InGa₂AlSe₆ (R3, rhombohedral), -2% uniaxial strain along [0001]; PBEsol; unit-cell parameter a 6.607 Å; lattice parameter c 17.33 Å; theoretical density 5.742 g/cc; average nearest-neighbour interatomic distance 2.545 Å; minimum first-shell distance around Ga 2.540 Å; longest Ga–neighbour distance in the first coordination sphere 2.665 Å
TaCrMo₂N₄ (P-6m2, hexagonal), -2.25% uniaxial strain along [11-20]; PBEsol; atomic volume 9 Å3/atom
Hf₂SiN₄ (Pm, monoclinic); PET-OMAD-S (machine-learned potential); atomic volume 14 Å3/atom
NiCu₂Zn (P4/mmm, tetragonal), +3% uniaxial strain along [001], other dimensions held; PET-OMAD-S (machine-learned potential) (remark: without LO-TO splitting); highest optical phonon frequency at Γ 246 cm⁻¹